1. neutral aqueous hydrolysis of SiF3–NHCH3 (a cluster mimicking SiCN) at the Si–N bond, microsolvated by 3 additional waters, in pure water, associative channel: LC-ωPBE-D3(BJ)/SMD//B3LYP-D4 (remark: this method missed its lab check; a structure keeps a stray imaginary mode) ΔG of TS2 vs. separated reactants (H transfer, 25 °C) 13.7 kJ/mol
2. SiO2 on Si0.5Ge0.5(001) pseudomorphic to Si, O atom (bonded to 3 Si at 1.76 to 1.87 Å; 2.6 Å from the defect's centre; 1.6 Å into the Si0.5Ge0.5 from the interface) at interstitial H (charge +1; 0.4 Å into the amorphous SiO2 from the interface) in a stack: HSE06 ΔSCF (remark: atoms' shifts narrowly missed their lab check; one small model of the interface; the alloy is an ordered stand-in; includes a wider rearrangement of the stack) O 1s CLS vs. the same atom with the defect absent 2.12 eV
3. Si(100)-(2×1), with one H on each dimer atom, reaction Si-H* + Ti(C5Me5)(OMe)3 → Si-Ti(C5Me5)(OMe)2* + MeOH (ligand exchange on a hydrogen-ended surface), 1.18 nm² cell: r2SCAN+rVV10 Δμ⊥ per cell after the step vs. the surface before it (positive outward, any gas product removed) 0.82 e Å
4. ScCp2Cl adsorbed on Al/Sc-terminated Al3Sc(111) precovered with 3.4 CH3CH(CH2)CH3 per nm², periodic surface cell of 2.03 square nanometres: r2SCAN+rVV10//rev-vdW-DF2 (remark: the same calculation in rev-vdW-DF2 missed its lab check on clean surfaces) ΔE_ads (negative for stable adsorption) -0.58 eV
5. Br-covered Si(001)-2×1, neutral Al atom on Si's site, 2.36 nm² cell: r2SCAN+rVV10 average length of the bonds to the host lattice formed by aluminum in the topmost atomic plane 2.51 Å, average Al–host bond length for Al in the second atomic layer 2.45 Å, mean aluminum–host bond length in the third atomic layer between the dimer rows 2.44 Å, mean Al–host bond length at a layer-3 site under a dimer row 2.43 Å, mean bond length of Al to its host neighbors in the fourth layer, inter-row site 2.44 Å, ⟨d(Al–host)⟩, layer 4, under a dimer row 2.41 Å
6. trigonal Nb2N in P-31m, #162, O bound to the Nb vacancy, O with 5 Nb and 2 N neighbors: DFT (r2SCAN) (remark: rough, from a coarse k-mesh) Ω_rel -1.9 Å3
7. amorphous mixed oxide of indium, gallium and zinc in the atomic proportions 2:3:1, O atom (bonded to 2 Ga and 1 Zn; 3.12 Å from the defect) at an O vacancy holding two H (charge 0; as two H on metals; the missing O was bonded to 1 In, 2 Ga and 1 Zn; nearest metals Ga at 2.0 Å, Ga at 2.2 Å, In at 2.3 Å, Zn at 2.8 Å and Ga at 3.4 Å): DFT (r2SCAN) (remark: not checked against measurements; a learned potential made the glass; with the core hole its sign may differ) initial-state oxygen 1s core-electron binding energy minus its mean value in the film without defects 0.07 eV, O 1s binding energy shift without final-state effects, relative to the same atom in the absence of the defect 0.16 eV
8. gaseous Hf(NMe2)3(O2CH)⁻, doublet, anion of: tris(dimethylamido)(formato)hafnium: ωB97X-D3(BJ) (remark: the ion is at best metastable) smallest ∠(N–Hf–O) 87 °, widest angle at hafnium between Hf–N and Hf–O bonds 145 °, O-Hf-O bond angle 64 °